Simulation summary

According to HSE06, KMgCuS2 (space group P2/c) (applied [001]–[010] shear of +1.5%) has a calculated bandgap energy of 3.67 eV.
According to LDA, W4Se5Te3 (space group P3m1) (+3% strain along [1-100], no Poisson relaxation) has a calculated bandgap energy of 0.26 eV.
At the HSE06 level, SrTiF5 (space group C2/c) shows a calculated bandgap energy of 3.26 eV.
At the HISS level, BiCuO4 (space group Cmmm) (+0.5% biaxial strain parallel to (001)) (remark: doubtful: it relaxed to a cell whose proportions differ from the given one's by over 8%) shows a calculated bandgap energy of 0.00 eV.
At the HSE06 level, BaRh2Sn (space group R-3m) (ε_[0001] = +1.5%, uniaxial) shows a calculated bandgap energy of 0.00 eV.
According to AM05, SrPdZn (space group P-6m2) has a calculated bandgap energy of 0.00 eV.
According to LDA, Al3N2Sb (space group P3m1) has a calculated bandgap energy of 0.00 eV.
According to HSE12s, Sc3CoAl3Ge2 (space group P-62m) has a calculated bandgap energy of 0.00 eV.
At the WC level, TiNbZn2 (space group P4/mmm) (-1% uniaxial strain along [100]) shows a calculated bandgap energy of 0.00 eV.
At the HSE06 level, YRhZn (space group Cmcm) shows a calculated bandgap energy of 0.00 eV.
At the HSE06 level, PdPtSn4 (space group P4/mmm) shows a calculated bandgap energy of 0.00 eV.
At the HSE12s level, TiNiAs (space group P63/mmc) (cell parameters taken from HfNiAs) shows a calculated bandgap energy of 0.00 eV.
At the M06-HF level, Pb4Cd2S3Se3 (space group C2/m) shows a calculated bandgap energy of 5.62 eV.
At the r2SCAN+SOC level, LiMoOsAl (space group F-43m) (under biaxial strain of +2.4% in the (001) plane, other dimensions fixed) shows a calculated bandgap energy of 0.00 eV.
At the PBEsol+D3(BJ) level, AuPS2 (space group Cm) (ε_[001] = +0.8%, uniaxial) (remark: doubtful: the k-points may have missed a band edge, or a crossing of bands) shows a calculated bandgap energy of 0.30 eV.
At the PBEsol level, Pd3CuAg2 (space group P-3m1) shows a calculated bandgap energy of 0.00 eV.